First-principles data

- surface-hydroxylated anatase TiO₂(001) (4.7 OH_t/nm²), surface Ti atom (bonded to 6 O; 1.5 Å below the adsorbate-free surface's top heavy atom) beside the adsorbed product of the step O-Ti(OMe)3* + H2O → O-Ti(OH)(OMe)2* + MeOH (earlier: Ti(OMe)4 monomer binds at O-H and loses OMe as MeOH), surface concentration Γ = 0.78 nm⁻²: r2SCAN+rVV10 (remark: the real surface's full reconstruction is left out; the product may have lower forms) minimum bond distance r_min(Ti–O) 1.77 angstrom, longest Ti–O bond 2.34 angstrom